bare amorphous InGaZnO4, surface O atom (bonded to 2 Ga, and to In of the adsorbate; 0.3 Å below the adsorbate-free surface's top heavy atom) beside intact adsorbed (3-dimethylaminopropyl)dimethylindium, coverage 0.86 per nm²
functional: HSE06 ΔSCF on r2SCAN+rVV10 geometries
remark: its lab check passed, but had no case like this; one small patch, and a learned potential made the glass; partly dissociated, with a bond stretched by over 18%; at best metastable, as a reacted form is lower
O 1s core-electron binding energy (CEBE) from the adsorbate-free substrate's vacuum level on a scale anchored to one measured line: 536.11 eV
O 1s chemical shift referenced to the substrate's own O 1s line: 0.06 eV

Mo(110) (clean surface), C6H6 adsorbed, slab cell with a surface area of 1.12 nm²
functional: transition-state theory on rev-vdW-DF2//r2SCAN+rVV10
remark: this method missed its lab check on desorption
Arrhenius activation energy E_a,des for desorption of the intact molecule, T = 250 °C: 2.54 eV
log10 of the molecular desorption rate constant in s⁻¹ at 150 °C: -13.1
log10 of the molecular desorption rate constant in s⁻¹ at 250 °C: -7.3
log10 of the molecular desorption rate constant in s⁻¹ at 350 °C: -3.4
log10 of the molecular desorption rate constant in s⁻¹ at 450 °C: -0.6

amorphous SiO2 with 4.1 OH per nm², H2O adsorbed on a full inhibitor layer of acetic acid (bound by AcOH + OH* → C2H3O2* + H2O; 3.4 per nm²), 1.45 nm² cell
functional: transition-state theory on rev-vdW-DF2//r2SCAN+rVV10
remark: r2SCAN+rVV10 missed its lab check on layers' densities and losses; one patch of a glass that a learned potential made; the slab has a lower form
Arrhenius activation energy E_a,des for desorption of the intact molecule, T = 250 °C: 0.45 eV
log10 of the molecular desorption rate constant in s⁻¹ at 150 °C: 10.7
log10 of the molecular desorption rate constant in s⁻¹ at 250 °C: 11.8
log10 of the molecular desorption rate constant in s⁻¹ at 350 °C: 12.5
log10 of the molecular desorption rate constant in s⁻¹ at 450 °C: 12.9

hcp Ru, Nb-vacancy complex (Nb_Ru–V_Ru), lowest-energy state along the hop path
functional: r2SCAN
remark: a rival form or path lies close; the same calculation in PBEsol missed its lab check
Ω_rel: -0.3 Å^3

hydroxylated m-HfO₂(1̄11) with terminal and bridging OH coverages of 2.3 and 2.3 nm⁻², N atom (in C4H13HfN2O; bonded to 2 C and Hf, and to Hf of the surface; one of 2 alike) of the adsorbed product of the step O-Hf(NMe2)3* + H2O → O-Hf(NMe2)2(OH)* + HNMe2 (earlier: Hf(NMe2)4 binds at O-H and loses NMe2 as HNMe2), adsorbed at an areal density of 0.76/nm²
functional: PBEsol ΔSCF on r2SCAN+rVV10 geometries
remark: not checked against measurements; the product may have lower forms
N 1s binding energy minus that of N bonded to 2 C and one Hf in Hf(NMe2)4 gas: 0.17 eV

non-crystalline Si₃N₄ with 4.3 surface NH₂ and 4.3 surface NH per square nanometer, reaction [C5H7O2]* + HfCl4 → Cl* + [C5H7O2]HfCl3 at a full inhibitor layer of acetylacetone (enol) (bound by Hacac + NH2* → C5H7O2* + NH3; 3.4 per nm²), 1.16 nm² supercell, gas pressure 10 Pa
functional: transition-state theory on rev-vdW-DF2//r2SCAN+rVV10
remark: not checked against measurements; its edge-sharing tetrahedra may be unusually reactive; one patch of a glass that a learned potential made; the slab has a lower form; with estimated vibrations
log10[k(250 °C)/s⁻¹] for the adsorbed precursor state reacting: -17.5

rebonded SB steps on clean Si(001)-(2×1), reaction SiH2Cl2(g) → SiHCl2* + H* (dissociative adsorption) at two neighbouring rebonded atoms at a step's foot (bare Si and bare Si), lateral cell area of 4.73 nm²
functional: RPBE//r2SCAN+rVV10
remark: not checked against measurements; the steps were kept buckled, though a level form with spins is lower in some methods
adsorption energy before reaction (negative if bound): 0.16 eV